Calculations on AlMe3 adsorbed on amorphous InGaZnO4 with 6.9 OH per nm² (coverage 0.86 per nm², intact) with r²SCAN+rVV10 (remark: one small patch, and a learned potential made the glass; the surface is metastable, as it has a lower form; at best metastable, as a reacted form is lower in r2SCAN+rVV10) yield an E_def(surface) of 0.26 eV, an energy cost of distorting the adsorbate from its free geometry to its adsorbed geometry of 0.38 eV, an interaction energy of the deformed adsorbate and surface of -2.49 eV and an E_ads,nl (nonlocal dispersion part of the adsorption energy) of -0.29 eV. With LAK + Landauer transport, we obtain for the Cl-on-Al substitutional defect at a CsCl-type RuAl Σ5 (310)[001] symmetric tilt CSL boundary (3.55 solute atoms per nm²) (remark: the same calculation in r2SCAN missed its lab check on pure metals' clean boundaries; the functionals differ widely on the added resistance) an increase in resistance-area product over the clean boundary of 0.23 fΩ m², an ASR (area-specific resistance) of 2.79 fΩ m², an average electron reflection coefficient of 78.4 % and a specific Landauer conductance (per unit area) of 0.2811 ×10¹⁵ S/m².